W(111)/1L ZrSe2 contact / r²SCAN+rVV10 / unrelaxed work of separation: 2.201 J/m² / spacing: 1.856 Å / work function of the contact: 4.202 eV / change of vacuum level on adding the sheet: 0.884 eV
crystalline IrNi on amorphous Al2O3 with 7 O/nm² between them / DFT-r2SCAN (remark: a learned potential made the glass) / work function of the parted electrode: 6.152 eV / unrelaxed work of separation: 1.561 J/m²
W5Si3 on a Si(111) substrate, with segregated Te / r²SCAN with HSE06 band edges (remark: this method failed its lab check) / electron barrier: 0.40 eV / hole barrier: 0.71 eV
film of As(0001) [R-3m] on Si2N2O(010) [Cmc21] / r²SCAN+rVV10 (remark: this method failed a lab check: work of separation) / work of separation: 0.60 J/m²
film of WC(10-10) [P-6m2] on SrRuO3(010) [Pnma] / r²SCAN+rVV10 / work of separation: 2.65 J/m² / shortest distance across: 1.99 Å / contact potential: 0.87 eV
Rh2Ge on CdSe(0001) / DFT-r2SCAN / interface energy: 0.84 J/m²
HfIr3 on an O-terminated diamond(100) substrate / DFT-r2SCAN / interface energy: -2.00 J/m²
Pbca HfO2(001) on F-43m BeS(110) / r²SCAN+rVV10 / work of separation: 1.54 J/m² / shortest distance across: 1.56 Å / interface dipole: -0.66 eV
film of TmTl(110) [Pm-3m] on La4O4Se3(110) [Amm2] / r²SCAN+rVV10 (remark: this method failed a lab check: work of separation) / work of separation: 2.22 J/m²
TaSi2 on AlSb(001) / DFT-r2SCAN / interface energy: 1.80 J/m²
a-BeSrO2/4H-SiC stack / r²SCAN with hybrid band edges (remark: a learned potential made the glass; this method failed a lab check: barrier for electrons) / electron barrier: -0.17 eV
YTaO4(010)–TiAl(101) interface / r²SCAN+rVV10 with HSE06 band edges / electron barrier: 1.12 eV